Computed values

Compound	System	Method	Computed lowest direct bandgap [eV]
WSeTe	two-dimensional structure, two layers, parallel, Se over a hollow	r2SCAN+rVV10	0.675
lead iodide	two-dimensional structure	HSE03	3.478
Bi₂Te₂S	two-dimensional structure, two layers, turned 180°, Te over Te	HSE06@PBE	1.412
lead selenide	two-dimensional structure	HSE06 hybrid DFT	2.740